With r²SCAN, we obtain for Pt on Zn's site in Zn4SeS3 (space group P-43m) (an ordered alloy) a Bader charge of the Pt atom in charge state 0 of 0.25 e, a Bader charge of the Pt atom in charge state -1 of 0.01 e and a Bader charge of the Pt atom in charge state -2 of -0.24 e. Calculations on interstitial Pt in cubic La2O3 (space group Ia-3) with r²SCAN yield a Bader charge of the Pt atom in charge state +4 of 1.33 e, a Bader charge of the Pt atom in charge state +2 of 0.65 e and a Bader charge of the Pt atom in charge state 0 of -0.19 e.